{"compound": "Sc2Pd2Zn", "space_group": "#71", "method": "r2SCAN meta-GGA", "mean Bader basin volume (Sc) [Å³]": 11.8, "mean Bader basin volume (Pd) [Å³]": 24.4, "mean Bader basin volume (Zn) [Å³]": 17.5}
{"compound": "Li4Au2InAl", "space_group": "#115", "method": "r2SCAN meta-GGA", "mean Bader basin volume (Li) [Å³]": 3.6, "mean Bader basin volume (Au) [Å³]": 36.6, "mean Bader basin volume (In) [Å³]": 26.9, "mean Bader basin volume (Al) [Å³]": 12.4}
{"compound": "TaCo2B2", "space_group": "#139", "method": "r2SCAN meta-GGA", "mean Bader basin volume (Ta) [Å³]": 11.6, "mean Bader basin volume (Co) [Å³]": 9.7, "mean Bader basin volume (B) [Å³]": 8.2}
{"compound": "BaSr2Al9", "space_group": "#166", "method": "r2SCAN meta-GGA", "mean Bader basin volume (Ba) [Å³]": 26.0, "mean Bader basin volume (Sr) [Å³]": 19.7, "mean Bader basin volume (Al) [Å³]": 22.8}
{"compound": "TlCr3V2S8", "space_group": "Cm", "method": "r2SCAN meta-GGA", "mean Bader basin volume (Tl) [Å³]": 28.3, "mean Bader basin volume (Cr) [Å³]": 9.6, "mean Bader basin volume (V) [Å³]": 9.4, "mean Bader basin volume (S) [Å³]": 22.9}
{"compound": "Rh2Sb", "space_group": "Pnma", "method": "r2SCAN meta-GGA", "mean Bader basin volume (Rh) [Å³]": 16.2, "mean Bader basin volume (Sb) [Å³]": 15.9}
{"compound": "La2Cu3AgSn4", "space_group": "#115", "method": "r2SCAN meta-GGA", "mean Bader basin volume (La) [Å³]": 23.8, "mean Bader basin volume (Cu) [Å³]": 17.3, "mean Bader basin volume (Ag) [Å³]": 21.4, "mean Bader basin volume (Sn) [Å³]": 25.3}
{"compound": "HfSn", "space_group": "P213", "method": "r2SCAN meta-GGA", "mean Bader basin volume (Hf) [Å³]": 17.6, "mean Bader basin volume (Sn) [Å³]": 27.3}
{"compound": "CaMgNi2In4", "space_group": "Amm2", "method": "r2SCAN meta-GGA", "mean Bader basin volume (Ca) [Å³]": 13.9, "mean Bader basin volume (Mg) [Å³]": 7.8, "mean Bader basin volume (Ni) [Å³]": 19.5, "mean Bader basin volume (In) [Å³]": 25.2}
{"compound": "LaAl3(BO3)4", "space_group": "#155", "method": "r2SCAN meta-GGA", "mean Bader basin volume (La) [Å³]": 17.0, "mean Bader basin volume (Al) [Å³]": 3.2, "mean Bader basin volume (B) [Å³]": 1.4, "mean Bader basin volume (O) [Å³]": 12.8}
{"compound": "ordered W0.0625Mo0.9375", "space_group": "#65", "method": "r2SCAN meta-GGA", "mean Bader basin volume (W) [Å³]": 16.9, "mean Bader basin volume (Mo) [Å³]": 15.6}
{"compound": "NbCoIr", "space_group": "#194", "method": "r2SCAN meta-GGA", "mean Bader basin volume (Nb) [Å³]": 11.9, "mean Bader basin volume (Co) [Å³]": 11.6, "mean Bader basin volume (Ir) [Å³]": 18.3}
{"compound": "Ag2Cr3NbS8", "space_group": "#10", "method": "r2SCAN meta-GGA", "mean Bader basin volume (Ag) [Å³]": 19.1, "mean Bader basin volume (Cr) [Å³]": 9.5, "mean Bader basin volume (Nb) [Å³]": 11.7, "mean Bader basin volume (S) [Å³]": 24.2}
{"compound": "Sc4Ni2In5", "space_group": "#10", "method": "r2SCAN meta-GGA", "mean Bader basin volume (Sc) [Å³]": 12.0, "mean Bader basin volume (Ni) [Å³]": 19.1, "mean Bader basin volume (In) [Å³]": 27.5}
{"compound": "MgIr4Sn6", "space_group": "I-42m", "method": "r2SCAN meta-GGA", "mean Bader basin volume (Mg) [Å³]": 7.6, "mean Bader basin volume (Ir) [Å³]": 24.4, "mean Bader basin volume (Sn) [Å³]": 21.2}
{"compound": "Rb2ReOCl5", "space_group": "#107", "method": "r2SCAN+rVV10", "mean Bader basin volume (Rb) [Å³]": 26.6, "mean Bader basin volume (Re) [Å³]": 12.4, "mean Bader basin volume (O) [Å³]": 18.9, "mean Bader basin volume (Cl) [Å³]": 29.3}
{"compound": "CsBaAcBr6", "space_group": "#163", "method": "r2SCAN+rVV10", "mean Bader basin volume (Cs) [Å³]": 40.3, "mean Bader basin volume (Ba) [Å³]": 28.9, "mean Bader basin volume (Ac) [Å³]": 25.7, "mean Bader basin volume (Br) [Å³]": 47.1}
{"compound": "Gd2Ir3Ge5", "space_group": "#72", "method": "r2SCAN meta-GGA", "mean Bader basin volume (Gd) [Å³]": 17.1, "mean Bader basin volume (Ir) [Å³]": 22.1, "mean Bader basin volume (Ge) [Å³]": 16.1}
{"compound": "yttrium monoxide", "space_group": "#164", "method": "r2SCAN+rVV10", "mean Bader basin volume (Y) [Å³]": 17.7, "mean Bader basin volume (O) [Å³]": 15.1}
{"compound": "RbGeNbS5", "space_group": "#2", "method": "r2SCAN+rVV10", "mean Bader basin volume (Rb) [Å³]": 28.2, "mean Bader basin volume (Ge) [Å³]": 12.4, "mean Bader basin volume (Nb) [Å³]": 12.2, "mean Bader basin volume (S) [Å³]": 29.4}
{"compound": "Zr6Bi2P", "space_group": "#189", "method": "r2SCAN meta-GGA", "mean Bader basin volume (Zr) [Å³]": 18.5, "mean Bader basin volume (Bi) [Å³]": 32.7, "mean Bader basin volume (P) [Å³]": 22.2}
{"compound": "ZnIrTaO6", "space_group": "#102", "method": "r2SCAN meta-GGA", "mean Bader basin volume (Zn) [Å³]": 8.6, "mean Bader basin volume (Ir) [Å³]": 11.3, "mean Bader basin volume (Ta) [Å³]": 9.1, "mean Bader basin volume (O) [Å³]": 11.8}
{"compound": "ZrGe", "space_group": "Cmcm", "method": "r2SCAN meta-GGA", "mean Bader basin volume (Zr) [Å³]": 15.6, "mean Bader basin volume (Ge) [Å³]": 21.9}
{"compound": "Cu3ZnGa", "space_group": "#63", "method": "r2SCAN meta-GGA", "mean Bader basin volume (Cu) [Å³]": 12.5, "mean Bader basin volume (Zn) [Å³]": 12.8, "mean Bader basin volume (Ga) [Å³]": 14.2}